With PBEsol, we obtain for the (001) facet of PdAg₂ (No. 139) (11.8 Å slab) a mean density of states in a window of roughly ±0.2 eV centred on EF of 0.371 states/eV per atom.

Calculations on a magnesium atom occupying a lithium lattice site (Mg_Li) in Li₂BaAs₂ (No. 139) (on 1 of 18 sublattice sites) with r2SCAN yield a maximum site-projected spin moment of 0.029 Bohr magnetons.

Calculations on Ca substituting for Pd in PdSe2 (Pa-3) (1 in 16) with r2SCAN yield an a of 6.283 Å, a ⟨d⟩ from the doped site to its 6 NNs of 2.894 Å and a volumetric strain based on volume per atom of 2.231 %.

With r²SCAN+SOC, we obtain for a chlorine atom occupying a selenium lattice site (Cl_Se) (site 2 of 2) in La₆IrP₂Se₃ (No. 2) (on 1 of 9 sublattice sites) a mean density of states in a window of roughly ±0.4 eV centred on EF of 0.542 states/eV per atom.

Calculations on the (112̄0) facet of Mg₂Pd₃Sn (No. 164) (11.3 Å slab) with HSE06 (remark: doubtful: it includes the strain energy of another functional's geometry) yield a specific surface energy of 1.04 J/m².

Calculations on Sn substituting for In in Ag3In (P63/mmc) (1 in 6) with rev-vdW-DF2 yield a mean density of states in a window of roughly ±0.4 eV centred on EF of 0.316 states/eV per atom.

With PBEsol, we obtain for Rh₆Al₆Si₂Ge (No. 148) an aggregate compressional wave velocity VP of 6.421 km/s, a polycrystalline transverse sound velocity of 3.362 km/s and a Debye characteristic temperature from elastic data of 455.3 K.

Calculations on the (010) facet of PuCoC₂ (No. 38) (6.7 Å slab) with rVV10 (remark: doubtful) yield a specific surface energy of 2.31 J/m².